First-principles data

Q: What does r²SCAN give for La6MoO12 [R-3]?
A: The a-axis lattice constant is 10.29 Å, the lattice parameter c is 9.939 Å, the crystal density is 6.125 g cm⁻³, the average nearest-neighbor distance is 2.189 Å, the d_min(La–first shell) is 2.329 Å and the longest La–neighbour distance in the first coordination sphere is 2.761 Å.